Simulation summary

- LaAg5S4 (space group #12): PBE0-1/3 calculated band gap 2.4 eV
- Nb4WSe10 (space group #160), ε_biax = +1.5% in the (0001) plane: r2SCAN+rVV10 lattice constant a 3.483 Å, lattice constant c 95.70 Å, density 6.666 g/cm³, mean distance to the nearest neighbour 2.598 Å, shortest distance from W to its first shell of neighbours 2.570 Å, longest distance from W to its first shell of neighbours 2.572 Å